Calculated properties

crystal  space group  system  method  remark  result
monoclinic Cl2K  C2/m, #12  (010) face, 10.8 Å thick  HSE12  -  calculated E_gap 3.85 eV
BaCaLa  P4/nmm  -  PET-OMat-S (machine-learned potential)  -  E_f 0.05 eV per atom
tetragonal BBaRh  P4/nmm, #129  (101) face, 10.8 Å thick  DFT (PBEsol)  doubtful  electronic DOS in a window of about ±0.2 eV centered on the Fermi energy 0.769 states/eV per atom
trigonal CdPb2S3  P-3m1, #164  Br_S (next to 3 Cd and 3 Pb), 1 of 27 replaced  HSE06 hybrid DFT  doubtful: it includes the strain energy of another functional's geometry  ΔE_sub 0.41 eV
monoclinic AcCs2S4Y  P2/m, #10  As_S (next to 2 Ac and 1 Y), 1 of 16 replaced  DFT (PBEsol)  -  total magnetic moment per cell 1 μ_B; highest spin magnetic moment among all atomic sites 0.504 μ_B
monoclinic GeSc2Te4  C2/m, #12  Pb_Ge, 1 of 5 replaced  HSE06 hybrid DFT  doubtful: it includes the strain energy of another functional's geometry  ΔE_sub -0.74 eV
Ba3Pd3Cu  -  (001) film, about 15 Å thick (on the ordered crystal's own axes), with Rh for the outermost Pd  DFT (PBEsol)  -  electronic DOS in a window of about ±0.2 eV centered on the Fermi energy 0.590 states/eV per atom
monoclinic Cd2MgSTe2  Cm, #8  -  DFT (PBEsol)  -  G_VRH 14.35 GPa; isotropic Young's modulus in the Voigt–Reuss–Hill (VRH) scheme 38.88 GPa; ν_VRH 0.355; longitudinal sound velocity v_l (polycrystalline) 3.605 km s⁻¹; polycrystalline shear wave velocity 1.710 km s⁻¹
RhCo2  P4/nmm  -  r2SCAN meta-GGA  doubtful: it includes the strain energy of another functional's geometry  E_f 0.04 eV per atom
cubic Cr4InNiSe8  F-43m, #216  neutral V_Cr, relative to the pure elements, supercell of 28 atoms  r2SCAN meta-GGA  doubtful  ΔE_f 2.95 eV
PtPdNi2Ge4  Pm  Ga substituting for Pt, 1 in 4  r2SCAN meta-GGA  -  electronic DOS in a window of about ±0.4 eV centered on the Fermi energy 0.343 states/eV per atom
La2W2O9  P-1  Ba substituting for W (5-fold site), 1 in 4  r2SCAN meta-GGA  doubtful  ΔE_sub 8.32 eV
orthorhombic Ac2CsF7  Cmmm, #65  -  HSE06 hybrid DFT  -  calculated minimum direct band gap 7.635 eV
1T-PtSe2  P-3m1  B substituting for Pt, 1 in 9  HSE06 hybrid DFT  -  electronic DOS in a window of about ±0.4 eV centered on the Fermi energy 0.155 states/eV per atom
trigonal ordered Sr0.5Ca0.5AuZn  P-3m1, #164  (11-20) face, 9.0 Å thick  r2SCAN meta-GGA  -  surface energy per unit area 0.83 J m⁻²
BaSn2O3  C2/c  (110) surface, 5.0 Å film  HISS+SOC  -  electron affinity χ 2.61 eV
orthorhombic AuInTe2  Pbcn, #60  neutral V_In, relative to the pure elements, supercell of 32 atoms  MACE-MPA-0+D3(BJ) (machine-learned potential)  -  ΔE_f 2.29 eV
hexagonal CSScY  P6_3mc, #186  -  PET-OMat-S (machine-learned potential)  -  average volume per atom 17.3 Å³ per atom
monoclinic MgRb2Se4Zn2  C2/m, #12  (010) face, 6.0 Å thick  HSE06 hybrid DFT  -  calculated E_gap 1.53 eV
HfNb2B4  Immm  (100) surface, 7.9 Å film  HSE06 hybrid DFT  doubtful: it includes the strain energy of another functional's geometry  surface energy per unit area 3.58 J m⁻²
SrPtGa  P-6m2  -  PET-OMAD-S (machine-learned potential)  -  E_f -0.79 eV per atom
tetragonal Ca2CuGa4Pt3  P-4m2, #115  Au_Cu, 1 of 4 replaced  r2SCAN meta-GGA  -  electronic DOS in a window of about ±0.4 eV centered on the Fermi energy 0.445 states/eV per atom
orthorhombic MoNb2TaW2  Cmmm, #65  (100) face, 9.6 Å thick  r2SCAN+SOC  doubtful: it includes the strain energy of another functional's geometry  surface energy per unit area 3.50 J m⁻²
orthorhombic SiWZr  Pnma, #62  (100) face, 10.4 Å thick  DFT-LDA  doubtful: it includes the strain energy of another functional's geometry  surface energy per unit area 3.35 J m⁻²
orthorhombic Ag2Cu7  Immm, #71  (110) face, 4.2 Å thick  r2SCAN meta-GGA  doubtful  electronic DOS in a window of about ±0.2 eV centered on the Fermi energy 0.315 states/eV per atom
tetragonal CaIrRhSn2  P4/nmm, #129  (100) face, 4.4 Å thick  r2SCAN meta-GGA  -  avg. NN distance r_NN 2.703 Å; film thickness (nucleus to nucleus) 3.457 Å; shortest nearest-neighbor distance 2.613 Å
HgNO3I  Pnma  neutral Cu interstitial, 48-atom cell  RS-DDH  -  calculated gap between the highest occupied and lowest unoccupied levels 1.950 eV; total magnetic moment per cell 1 μ_B; highest spin magnetic moment among all atomic sites 0.299 μ_B
hexagonal Au3La  P6_3/mmc, #194  -  PET-OMat-S (machine-learned potential)  -  bulk modulus 82 GPa
hexagonal AuGaSc  P-6m2, #187  -  AM05  -  electronic DOS in a window of about ±0.4 eV centered on the Fermi energy 0.521 states/eV per atom
monoclinic C3Hf2Mo2  C2/m, #12  -  r2SCAN meta-GGA  -  average volume per atom 12.7 Å³ per atom
hexagonal ordered TaW0.5Mo0.5Se4  P-6m2, #187  neutral V_Ta, supercell size: 36 atoms  r2SCAN-L  -  electronic DOS in a window of about ±0.4 eV centered on the Fermi energy 0.360 states/eV per atom
MnPt2Al  -  (110) film, about 12 Å thick, with In for the outermost Al  r2SCAN meta-GGA  -  net magnetization 1.11 μ_B/atom